* ScTaFe4 in F-43m, no. 216, Nb_Ta, 1 in 4: AM05 (remark: doubtful: it includes the strain energy of another functional's geometry) substitution energy 0.15 eV
* Mg5Rh6P in C2/m, no. 12, Fe_Rh (13-fold site), 1 in 12: DFT-PBEsol substitution energy 1.19 eV